Calculated properties

Calculations on RuGa2 [Fddd] (at 4.5 GPa) with GGA-PBEsol yield a cell volume per atom of 13.6 Å³ per atom.
With GGA-PBEsol, we obtain for Li2SiS3 [Cmc21] (at 6 GPa) (remark: without LO-TO splitting) a maximum zone-center phonon frequency (no LO-TO splitting) of 618 cm-1.